Calculated properties

tetragonal LiBO2 | r²SCAN | V_zz(Li) 0.22 ×10²¹ V/m² | EFG asymmetry (Li) 0.00 | magnitude of the Li quadrupole coupling constant 0.208 MHz | frequency of the uppermost Li NQR line 0.104 MHz | V_zz(B) 0.012 ×10²¹ V/m² | EFG asymmetry (B) 0.00
MgMn2Ni9 (P4/mmm) | r²SCAN | V_zz(Mg) 0.07 ×10²¹ V/m² | EFG asymmetry (Mg) 0.00 | magnitude of the Mg quadrupole coupling constant 0.341 MHz | frequency of the uppermost Mg NQR line 0.102 MHz | V_zz(Mn) -0.22 ×10²¹ V/m² | EFG asymmetry (Mn) 0.00
ScHfZn4 (Pmmm) | r²SCAN | V_zz(Sc) -2.57 ×10²¹ V/m² | EFG asymmetry (Sc) 0.02 | magnitude of the Sc quadrupole coupling constant 13.7 MHz | frequency of the uppermost Sc NQR line 2.93 MHz | V_zz(Hf) -27.5 ×10²¹ V/m² | EFG asymmetry (Hf) 0.01
BaCu2F8 (P-1) | r²SCAN | V_zz(Ba) -17.6 ×10²¹ V/m² | EFG asymmetry (Ba) 0.05 | magnitude of the Ba quadrupole coupling constant 100 MHz | frequency of the uppermost Ba NQR line 50.2 MHz | V_zz(Cu) -10.2 ×10²¹ V/m² | EFG asymmetry (Cu) 0.03
C11H12N2O (P21) | r²SCAN+rVV10 | V_zz(O) -15.2 ×10²¹ V/m² | EFG asymmetry (O) 0.20 | magnitude of the O quadrupole coupling constant 9.42 MHz | frequency of the uppermost O NQR line 2.80 MHz
ScZr3Ru4 (Pmmm) | r²SCAN | V_zz(Sc) -0.39 ×10²¹ V/m² | EFG asymmetry (Sc) 0.20 | magnitude of the Sc quadrupole coupling constant 2.05 MHz | frequency of the uppermost Sc NQR line 0.438 MHz
Y2RhSi (Amm2) | r²SCAN | V_zz(Rh) 7.40 ×10²¹ V/m² | EFG asymmetry (Rh) 0.08 | V_zz(Si) -1.31 ×10²¹ V/m² | EFG asymmetry (Si) 0.16
KLi3Cu4F12 (C2/m) | r²SCAN+U | V_zz(K) 0.95 ×10²¹ V/m² | EFG asymmetry (K) 0.34 | magnitude of the K quadrupole coupling constant 1.39 MHz | frequency of the uppermost K NQR line 0.706 MHz